Crystal; Method; Remark; Result
IrO₂(100) on top of rhombohedral BaTiO₃(112̄0); r²SCAN+rVV10 with HSE06 band edges; this method failed a lab check: a barrier's change between two metals on one substrate; "barrier height ΦBn 1.16 eV; barrier height ΦBp 2.51 eV"
vertical In2Se3-tet/PtSe₂ heterostructure of monolayers; r²SCAN+rVV10 with HSE06 band edges; this method failed a lab check: barrier for holes; valence band offset of PtSe₂ with respect to In₂Se₃-tet -0.338 eV